- CaB₂TeO₆ [#14]: r2SCAN density 3.83 g/cm3, E_compound − E_competing phases 70 meV per atom, cohesive energy of the solid 5.69 eV atom⁻¹
- BaLaSbO₅ [#2]: r2SCAN density 6.08 g/cm3, E_compound − E_competing phases 114 meV per atom, cohesive energy of the solid 5.49 eV atom⁻¹
- hafnium silicide Hf₇Si [#69]: r2SCAN density 12.63 g/cm3, DOS at EF 0.50 per eV per atom
- silver copper platinum sulfide AgCuPtS₂ [#14]: r2SCAN+rVV10 density 7.89 g/cm3, E_compound − E_competing phases 177 meV per atom, cohesive energy of the solid 4.06 eV atom⁻¹
- Cs-Pb-Sn compound CsPbSn [#121]: r2SCAN density 5.25 g/cm3, E_compound − E_competing phases 118 meV per atom, cohesive energy of the solid 2.45 eV atom⁻¹
- K₃Na₂SiP₃ [#14]: r2SCAN density 2.08 g/cm3, E_compound − E_competing phases 50 meV per atom, cohesive energy of the solid 2.69 eV atom⁻¹
- Cu₂ScAlCr₈S₁₆ [#115]: r2SCAN density 3.74 g/cm3, E_compound − E_competing phases 9 meV per atom, cohesive energy of the solid 4.35 eV atom⁻¹
- gold titanium oxide AuTiO₃ [#65]: HSE06 density 8.31 g/cm3
- yttrium nickel gallium sulfide YNiGaS₄ [#91]: r2SCAN+rVV10 density 4.09 g/cm3, cohesive energy of the solid 4.74 eV atom⁻¹
- Mn-Rh-Al compound Mn₄RhAl [#38]: r2SCAN density 6.87 g/cm3, E_compound − E_competing phases 63 meV per atom, cohesive energy of the solid 3.98 eV atom⁻¹, DOS at EF 0.51 per eV per atom
- Cs2Cm2O5 [P-1]: r2SCAN density 7.12 g/cm3, E_compound − E_competing phases 31 meV per atom, cohesive energy of the solid 5.00 eV atom⁻¹, DOS at EF 0.49 per eV per atom
- HfGe₄Bi₅ [#164]: r2SCAN+rVV10 density 8.96 g/cm3, E_compound − E_competing phases 231 meV per atom, cohesive energy of the solid 3.49 eV atom⁻¹, DOS at EF 0.26 per eV per atom
- iron scandium telluride FeSc₂Te₄ [#12]: r2SCAN+rVV10 density 5.82 g/cm3, cohesive energy of the solid 4.36 eV atom⁻¹, DOS at EF 0.01 per eV per atom
- calcium titanium telluride CaTi₂Te₅ [#2]: r2SCAN density 5.34 g/cm3, E_compound − E_competing phases 41 meV per atom, cohesive energy of the solid 3.91 eV atom⁻¹, DOS at EF 0.23 per eV per atom
- lanthanum magnesium germanide La₂Mg₃Ge₃ [#194]: r2SCAN density 4.67 g/cm3, E_compound − E_competing phases 23 meV per atom, cohesive energy of the solid 3.76 eV atom⁻¹, DOS at EF 0.05 per eV per atom
- gallium silicide GaSi₃ [#53]: r2SCAN density 3.17 g/cm3, E_compound − E_competing phases 31 meV per atom, cohesive energy of the solid 4.18 eV atom⁻¹, DOS at EF 0.10 per eV per atom
- Ti-Mo compound Ti₃Mo [#166]: r2SCAN density 5.98 g/cm3, E_compound − E_competing phases 44 meV per atom, cohesive energy of the solid 4.94 eV atom⁻¹, DOS at EF 0.93 per eV per atom
- lithium manganese oxide Li₇Mn₂₀O₄₀ [#1]: r2SCAN+U density 4.44 g/cm3, E_compound − E_competing phases 38 meV per atom
- Zr2WN4 [Pmmn]: r2SCAN density 8.09 g/cm3, cohesive energy of the solid 6.82 eV atom⁻¹, DOS at EF 0.18 per eV per atom
- scandium silicide ScSi [#71]: r2SCAN density 3.22 g/cm3, E_compound − E_competing phases 84 meV per atom, cohesive energy of the solid 5.13 eV atom⁻¹, DOS at EF 0.46 per eV per atom; vs expt.: ScSi (CrB type, Cmcm): density 3.36 g/cm³
- Hf2TiN4 [P21/c]: r2SCAN density 9.85 g/cm3, E_compound − E_competing phases 41 meV per atom, cohesive energy of the solid 7.00 eV atom⁻¹, DOS at EF 0.03 per eV per atom
- rubidium strontium beryllium hydride Rb₂SrBeH₆ [#4]: r2SCAN density 2.79 g/cm3, E_compound − E_competing phases 28 meV per atom, cohesive energy of the solid 2.54 eV atom⁻¹
- FeIn2SiSe6 [C2]: r2SCAN+rVV10 density 4.94 g/cm3, E_compound − E_competing phases 26 meV per atom, cohesive energy of the solid 3.67 eV atom⁻¹
- barium zinc tungsten telluride BaZnW₂Te₆ [#12]: r2SCAN density 6.98 g/cm3, E_compound − E_competing phases 75 meV per atom, cohesive energy of the solid 3.84 eV atom⁻¹, DOS at EF 0.15 per eV per atom